In<sub>4</sub>N<sub>3</sub>As [#6] by r2SCAN -> density 6.548 g/cc, mean nearest-neighbor separation 2.221 angstrom, unit-cell parameter a 6.078 angstrom, b lattice parameter 3.688 angstrom, c-axis length 6.520 angstrom, β (conventional cell) 90.71 degrees
Zr<sub>4</sub>NiCu [#97] by r2SCAN -> density 7.236 g/cc, mean nearest-neighbor separation 2.719 angstrom, unit-cell parameter a 6.575 angstrom, c-axis length 5.172 angstrom, average distance from the Cu site to its 10 nearest neighbors 2.746 angstrom
Nb<sub>2</sub>TaMo [#35] by r2SCAN -> density 11.06 g/cc, mean nearest-neighbor separation 2.750 angstrom, unit-cell parameter a 3.256 angstrom, b lattice parameter 4.715 angstrom, c-axis length 9.054 angstrom, average distance from the Ta site to its 14 nearest neighbors 3.012 angstrom
Ti2Au3Ag [P4mm] by PBEsol -> density 13.38 g/cc, mean nearest-neighbor separation 2.775 angstrom, unit-cell parameter a 3.408 angstrom, c-axis length 8.487 angstrom, average distance from the Ti site to its 10 nearest neighbors 2.799 angstrom